First-principles data

We ran at 0 K, r²SCAN on Cu₂CdTiS₄ (copper cadmium titanium sulfide) (Pc, No. 7) and found that its largest clamped Pockels coefficient r is 5.70 pm/V, its clamped n³r in the best direction is 172.8 pm/V and its largest clamped n³r over the permittivity along the field is 12.85 pm/V.
We ran at 0 K, r²SCAN+D4 on IO₂F (Pca2₁, No. 29) and found that its largest clamped Pockels coefficient r is 11.96 pm/V, its largest clamped n³r is 73.1 pm/V and its clamped n³r over the permittivity along the field in the best direction is 12.63 pm/V.
We ran at 0 K, LDA on AgGaI4 (I-4) and found that its largest clamped Pockels coefficient r is 8.47 pm/V, its largest clamped n³r is 103.4 pm/V and its largest clamped n³r over the permittivity along the field is 15.47 pm/V.
We ran at 0 K, r²SCAN+D4 on AuCl (gold chloride) (P3₂21, No. 154) and found that its largest clamped Pockels coefficient r is 1.02 pm/V, its largest clamped n³r is 7.5 pm/V and its clamped n³r over the permittivity along the field in the best direction is 1.89 pm/V.
When β-AgAlO₂ is calculated with at 0 K, r²SCAN, the largest clamped Pockels coefficient r is 5.26 pm/V, the largest clamped n³r over the permittivity along the field is 4.42 pm/V and the clamped n³r in the best direction is 40.4 pm/V.
When LiAsSeS (Cc, No. 9) is calculated with at 0 K, r²SCAN+rVV10, the largest clamped Pockels coefficient r is 19.38 pm/V, the largest clamped n³r is 493.9 pm/V and the clamped n³r over the permittivity along the field in the best direction is 34.22 pm/V.
We ran at 0 K, PBEsol on LaAlN2 (P212121) and found that its largest clamped Pockels coefficient r is 3.88 pm/V, its largest clamped n³r is 87.7 pm/V and its largest clamped n³r over the permittivity along the field is 3.45 pm/V.
When α-AlF₃ is calculated with at 0 K, the Pockels tensor, the largest clamped Pockels coefficient r is 0.00 pm/V, the largest clamped n³r over the permittivity along the field is 0.00 pm/V and the clamped n³r in the best direction is 0.0 pm/V.
We ran at 0 K, r²SCAN+rVV10 on InGeI3 (R3c) and found that its largest clamped Pockels coefficient r is 70.11 pm/V, its largest clamped n³r is 1492.6 pm/V and its clamped n³r over the permittivity along the field in the best direction is 44.36 pm/V.
When Ag₂PS₃ (P2₁/c, No. 14) is calculated with at 0 K, the Pockels tensor, the largest clamped Pockels coefficient r is 0.00 pm/V, the clamped n³r over the permittivity along the field in the best direction is 0.00 pm/V and the largest clamped n³r is 0.00 pm/V.
When TbGaF₄ (terbium gallium fluoride) (Cm, No. 8) is calculated with at 0 K, r²SCAN, the largest clamped Pockels coefficient r is 4.67 pm/V, the largest clamped n³r over the permittivity along the field is 2.43 pm/V and the clamped n³r in the best direction is 24.2 pm/V.
We ran at 0 K, r²SCAN on KY₂BiAl₂Ti₂O₁₂ (P1, No. 1) and found that its largest clamped Pockels coefficient r is 22.50 pm/V, its largest clamped n³r is 258.2 pm/V and its largest clamped n³r over the permittivity along the field is 6.39 pm/V.
When CaSbS2F (Pca21) is calculated with at 0 K, r²SCAN+rVV10, the largest clamped Pockels coefficient r is 40.02 pm/V, the largest clamped n³r is 1493.3 pm/V and the clamped n³r over the permittivity along the field in the best direction is 59.42 pm/V.
We ran at 0 K, r²SCAN+rVV10 on KTiO(NO₃)₃ (P2₁, No. 4) and found that its largest clamped Pockels coefficient r is 34.89 pm/V, its largest clamped n³r is 163.0 pm/V and its clamped n³r over the permittivity along the field in the best direction is 17.25 pm/V.
We ran at 0 K, r²SCAN+rVV10 on NaAsSeS (Cc, No. 9) and found that its largest clamped Pockels coefficient r is 21.83 pm/V, its largest clamped n³r is 550.0 pm/V and its clamped n³r over the permittivity along the field in the best direction is 43.01 pm/V.
We ran at 0 K, r²SCAN+rVV10 on In3Ga4AlSe12S8 (P1) and found that its largest clamped Pockels coefficient r is 1.53 pm/V, its largest clamped n³r is 23.1 pm/V and its clamped n³r over the permittivity along the field in the best direction is 2.77 pm/V.